We ran WC on Pb2SnIr3 [R32, #155] (remark: doubtful: it includes the strain energy of another functional's geometry) and found that its mixing enthalpy with respect to P63/mmc IrSn and P63/mmc IrPb is 2.181 meV per atom.